DFT results

1. LiVB3 (space group R-3m): DFT (r2SCAN) ΔHf -0.57 eV/atom
2. CuS2O7 (space group C2/c), (100) surface: r2SCAN+U+rVV10 E_surf 0.27 J/m^2
3. ScMoN2 (space group P63/mmc), (10-11) surface: DFT (r2SCAN) E_surf 1.22 J/m^2
4. Pd4In3Al (space group R3): DFT (r2SCAN) calculated VBM–CBM gap 0.00 eV
5. Sr11O10S (space group R-3m): DFT (r2SCAN) mass density 4.86 g/cc, signed distance to the hull of all other phases (positive above) 38 meV per atom, cohesion energy 5.21 eV/atom
6. GeTeSe (space group P-4): r2SCAN+rVV10 magnetization M 0.00 μ_B/atom
7. Au2Hf3Zr4N6 (space group I4mm): DFT (r2SCAN) mass density 10.78 g/cc, signed distance to the hull of all other phases (positive above) 189 meV per atom, cohesion energy 6.68 eV/atom, total density of states (TDOS) at EF 0.41 per eV per atom
8. tin(IV) sulfide (space group Pnma): r2SCAN+rVV10 ΔHf -0.45 eV/atom [observed: SnS2 (berndtite, P-3m1): formation enthalpy -0.53 eV/atom]
9. molybdenum dinitride (space group P63/mmc): r2SCAN+rVV10 volume 9.4 Å3/atom
10. K6SrSi4O12 (space group C2/m): DFT-PBEsol mass density 2.78 g/cc, signed distance to the hull of all other phases (positive above) 41 meV per atom
11. Cd2BeSe3 (space group Cmc21): r2SCAN+rVV10 ΔHf -0.78 eV/atom
12. La3NbO7 (space group Cmcm): DFT (r2SCAN) ΔHf -3.58 eV/atom